First-principles data

aniline adsorbed on amorphous Si2N2O with 1.7 NH2, 3.4 OH and 3.4 NH per nm² (coverage 0.85 per nm², intact) was studied in RPBE-D3//r²SCAN+rVV10 (remark: not checked against measurements; one small patch, and a learned potential made the glass; the surface is metastable, as it has a lower form), where its adsorption energy (negative if bound) equals -0.79 eV. Within RPA+rSE@PBEsol//r²SCAN+rVV10, HfCl4 adsorbed on diamond(111), with one H on each top C atom (coverage 1.14 per nm², intact) (remark: not checked against measurements) is found to have an adsorption energy (negative if bound) of -0.38 eV. Within RPBE-D3//r²SCAN+rVV10, GaEt3 adsorbed on amorphous HfO2 with 6.7 OH per nm² (molecularly adsorbed at 0.84 per nm²) (remark: not checked against measurements; one small patch, and a learned potential made the glass) is found to have an adsorption energy (negative if bound) of -1.20 eV. Within rev-vdW-DF2//r²SCAN+rVV10, NbCl5 adsorbed on hydroxylated α-quartz SiO2(0001) with 9.7 geminal OH groups per nm² (molecularly adsorbed at 0.70 per nm²) (remark: the same calculation in r2SCAN+rVV10 missed its lab check) is found to have an adsorption energy (negative if bound) of -0.74 eV.